According to DFT-r2SCAN, SrMg4La5 (P4/mmm) has a lattice constant a of 4.015 Å and a lattice constant c of 21.42 Å.